Simulation summary

crystal & space group & case & method & remark & result \\
\hline
a free-standing (001) film of 3 cation layers cut from polar orthorhombic (Pca21) ZrO2 & - & polar axis c, bare, faces named by its polarization as cut & r2SCAN+rVV10 & not checked against measurements; the film left that phase as it relaxed, and what it became depends on the search; the k-mesh can miss a band edge & ionisation energy (polarization's positive face) 7.45 eV; ionisation energy (polarization's negative face) 7.46 eV; electron affinity (polarization's positive face) 3.21 eV; electron affinity (polarization's negative face) 3.22 eV; theoretical band gap (counting any surface states) 4.2 eV \\
the reaction Mo(HN(CH3)2)(N(CH3)2)3(NH)* → Mo(N(CH3)2)3(NH)* + HN(CH3)2* on Mo/N-terminated β-Mo2N(001) & - & - & RPBE//rev-vdW-DF2 & this method puts whole depositions too far uphill & reaction energy (each species adsorbed separately) -1.44 eV \\
STO (SrTiO₃) & Pm3̄m & cubic perovskite structure, in shear on (001) along [110], other stresses relaxed & r²SCAN & in r2SCAN the structure is unstable, or nearly so, even before it's strained & distance between the Sr-O neighbours that the load stretches most (at 17.5% shear strain) 2.960 Å; distance between the Sr-O neighbours that the load stretches most (at 21% shear strain) 3.009 Å; distance between the Sr-O neighbours that the load stretches most (at 24.5% shear strain) 3.060 Å; distance between the Sr-O neighbours that the load stretches most (at 28% shear strain) 3.118 Å; distance between the Sr-O neighbours that the load stretches most (at 31.5% shear strain) 3.182 Å; distance between the Sr-O neighbours that the load stretches most (at 35% shear strain) 3.254 Å \\
initially bare a-InGaZnO₄ with 7.7 HF adsorbed per nm² & - & 1.16 nm² cell & r2SCAN+rVV10 & a rebuilt layer, which a real surface needn't reach; from a provisional projection; one patch of a glass that a learned potential made & mean H-O ICOHP (added H bonded to 1 O) -9.24 eV; mean H-O bond order ICOBI (added H bonded to 1 O) 0.76 \\
intermediate in the aqueous cleavage of the Si-Cl bond of SiCl3-Cl by F⁻ & - & 3 further explicit waters, etchant at 1 mol/L, associative path; at this point: adduct & B3LYP-D4/C-PCM & - & Si-Cl distance (bond to the leaving group) 2.114 Å; Si-F distance (new bond) 1.689 Å; angle between the new bond and the bond to the leaving group 89 degrees \\
the gas-phase ion-pair formation e⁻ + Mn(MeCp) → Mn⁺ + MeCp⁻ + e⁻ & - & - & ωB97M-V//ωB97X-D3(BJ) & not checked against measurements & thermochemical threshold energy at 0 K 8.03 eV \\
β-Si3N4(0001) with 6.0 NH2 and 6.0 NH per nm² & - & etch step (*N)2(*NH)SiCl + HF(g) → (*N)2(*NH)SiF + HCl(g) (HF replacing Cl), 1.50 nm² cell & transition-state theory on RPBE//r2SCAN+rVV10 & r2SCAN+rVV10 missed its lab check on barriers & log10 of the rate of crossing the barrier in s⁻¹ (from the gas at 1 Torr, per free site, 25 °C) -14.7; log10 of the rate of crossing the barrier in s⁻¹ (from the gas at 1 Torr, per free site, 250 °C) -7.0; log10 of the rate of crossing the barrier in s⁻¹ (from the gas at 1 Torr, per free site, 600 °C) -2.8; log10 of the rate constant of crossing the barrier in s⁻¹ (from the adsorbed state, 25 °C) -8.8; log10 of the rate constant of crossing the barrier in s⁻¹ (from the adsorbed state, 250 °C) 0.5 \\
the aqueous equilibrium [HfCl2(OH)2(H2O)2] ⇌ [HfCl2(OH)3(H2O)]⁻ + H⁺ & - & - & LC-ωPBE-D3(BJ)/SMD//B3LYP-D4 with no outer waters and a literature proton hydration energy & the same calculation in ωB97M-V/SMD missed its lab check; the method's mean absolute error on like measurements is 4.1 log units & pKa at 25 °C 4.9 \\